Formula & Space group & Case & Functional & Remark & Result \\
\hline
(0001) face of bare rhenium & - & ordered monolayer of the thiol C8H18S (R-SH → RS* + ½ H2, R = octyl) & BEEF-vdW on rev-vdW-DF2 geometries & this kind of calculation missed its lab check & grafting density giving the lowest per-molecule energy (of 3.81, 4.36 and 5.08) 3.81 molecules/nm² \\
zinc-blende GaAs & F-43m & Hf on Ga's site, in its lowest form at each charge & DD-r²SCAN & - & diagonal component of the isotropic elastic dipole tensor, P11 = P22 = P33 (charge state +1, EF at VBM, positive for lattice expansion) 6.3 eV \\
the reaction SiH3N(CH3)2* → SiH2N(CH3)2* + H* on Si-terminated NbSi2(10-12) precovered with 13.7 Si per nm² & - & 1.53 nm² cell & harmonic transition-state theory on r²SCAN+rVV10//rev-vdW-DF2 & the same calculation in rev-vdW-DF2 missed its lab check on clean surfaces' barriers; the surface itself rearranges; the layer has a lower arrangement that the search missed; the barrier may be too high, as the path starts above the reactants' lowest state; may be too fast, as any rise to the separated fragments isn't counted & 200 °C forward rate constant, log10(k/s⁻¹) 3.1; 300 °C forward rate constant, log10(k/s⁻¹) 4.9; 400 °C forward rate constant, log10(k/s⁻¹) 6.1 \\
W₂C (ditungsten carbide) & P3̄1m & germanium atom occupying a carbon lattice site (Ge_C), most favorable crystallographically distinct site, rich conditions limited only by the pure elements or spontaneous vacancies, no other intermetallics or compounds included & PBEsol on r²SCAN geometries & not checked against measurements & solution energy of Ge under W-rich conditions, relative to bulk Ge 4.54 eV; solution energy of Ge under C-rich conditions, relative to bulk Ge 4.75 eV \\